BaAu2Ge2 (103) surface in I4/mmm / GGA-PBE / surface energy per unit area 0.50 J m⁻²
PaC (001) surface in P4/mmm / r2SCAN+rVV10 / surface energy per unit area 0.24 J m⁻²
PdPt4SnP (111) surface in P4/mmm / r2SCAN meta-GGA (remark: perhaps lowered by a distortion) / surface energy per unit area 1.20 J m⁻²
CsPt2Ge2 in Fmmm, (001) surface / GGA-PBE / surface energy per unit area 0.22 J m⁻²
AcRu2Si2 in I4/mmm, (001) surface / GGA-PBE / surface energy per unit area 1.20 J m⁻²
BaYb3Si5 (010) surface in Cmcm / r2SCAN+rVV10 / surface energy per unit area 0.23 J m⁻²
Th2CTeSe (11-20) surface in P3m1 / r2SCAN+D4 / surface energy per unit area 0.20 J m⁻²
CsPt2Sn (0001) surface in R-3m / GGA-PBE / surface energy per unit area 0.18 J m⁻²
PaIr3Be (210) surface in Pm-3m / r2SCAN meta-GGA / surface energy per unit area 1.49 J m⁻²
sodalite-type Mg4P6N12S (110) surface / r2SCAN meta-GGA (remark: may be polar) / surface energy per unit area 2.25 J m⁻²
BaNiSn3 (101) surface in I4mm, ISPIN = 1 / r2SCAN+rVV10 / surface energy per unit area 0.90 J m⁻²
ThNI in P4/nmm, (001) surface / r2SCAN+D4 / surface energy per unit area 0.11 J m⁻²
ThPtInGe2 (211) surface in I4mm / r2SCAN+rVV10 / surface energy per unit area 0.86 J m⁻²
B2 VRu in Pm-3m, (110) surface / r2SCAN+rVV10 / surface energy per unit area 2.95 J m⁻²
B2 LiAl (100) surface / r2SCAN+rVV10 / surface energy per unit area 1.01 J m⁻²
ThCu2 in P6/mmm, (10-12) surface / GGA-PBE / surface energy per unit area 1.33 J m⁻²